Simulation summary

molybdic anhydride (P6/mmm, #191) by DFT (PBE) -> C44 54.07 GPa, ν (Hill average) 0.239, isotropic aggregate V_P 8.693 km/s, v_t (polycrystal) 5.090 km/s, elastic Debye temperature θ_D 678.2 K; vs observed: MoO3 (Pnma): Debye temperature 340 K (calorimetric, specific heat)
Co2TiSnO6 (R3, #146) by MACE-MPA-0 (machine-learned potential) -> C44 51.47 GPa, ω_max(Γ) of the simulation cell 632.4 cm^-1
Cu2InGaO4 (P-3m1) by DFT (PBE) -> C44 23.70 GPa
Cd2GeSiO6 (R3, #146) by SevenNet-0+D3(BJ) (machine-learned potential) -> C44 30.66 GPa, ω_max(Γ) of the simulation cell 715.5 cm^-1, ν (Hill average) 0.360, isotropic aggregate V_P 6.053 km/s, v_t (polycrystal) 2.833 km/s, elastic Debye temperature θ_D 426.4 K
Al2InGaO6 (R3, #146) by DFT (PBEsol) -> C44 97.82 GPa, ω_max(Γ) of the simulation cell 688.2 cm^-1, ν (Hill average) 0.276, isotropic aggregate V_P 7.825 km/s, v_t (polycrystal) 4.355 km/s, elastic Debye temperature θ_D 677.0 K
Hf2TiC3 (P-3m1, #164) by PET-OMAD-S (machine-learned potential) -> C44 184.7 GPa, ν (Hill average) 0.206, isotropic aggregate V_P 6.532 km/s, v_t (polycrystal) 3.973 km/s, elastic Debye temperature θ_D 579.3 K
Na2TaAsO6 (R-3, #148) by DFT (PBE) -> C44 77.60 GPa
LuInScAlO6 (R3, #146) by DFT (PBEsol) -> C44 75.24 GPa, ω_max(Γ) of the simulation cell 631.7 cm^-1, energy of mixing ΔE_mix (reference states: Lu2ScAlO6 and In2ScAlO6, both in space group R3) -0.078 meV per atom, ν (Hill average) 0.311, isotropic aggregate V_P 6.465 km/s, v_t (polycrystal) 3.383 km/s